Computed values

3-atom manganese cluster supported on β-Si3N4(10-10) bearing 4.5 NH2 and 4.5 NH per square nanometre, most stable flat-lying geometry
functional: r²SCAN+rVV10
remark: may include a change of the surface itself; its magnetic state differs between methods
minimum Mn-Mn interatomic distance in the cluster: 2.66 angstrom
nearest-neighbour distance to surface N: 2.18 angstrom
Bader charge transfer from the cluster to the support (positive when the cluster loses electrons): 0.19 e
net Hirshfeld spin moment of the cluster: 12.9 μ_B
cluster–support adhesion energy, E_adh (gas-phase cluster fixed in the adsorbed geometry as reference, positive for binding): 2.03 eV

supported Mn_3 cluster on θ-TaN(0001) terminated by a complete NH layer at the next N positions, most stable flat-lying geometry
functional: PBEsol
remark: an idealized termination
minimum Mn-Mn interatomic distance in the cluster: 2.21 angstrom
nearest-neighbour distance to surface N: 1.92 angstrom
Bader charge transfer from the cluster to the support (positive when the cluster loses electrons): 1.36 e
net Hirshfeld spin moment of the cluster: 3.4 μ_B
cluster–support adhesion energy, E_adh (gas-phase cluster fixed in the adsorbed geometry as reference, positive for binding): 6.91 eV